Task: estimate the HSE03+SOC result for Zn2La3Sr [P4/mmm].
Answer: DOS within ~0.2 eV of EF 1.105 states/eV per atom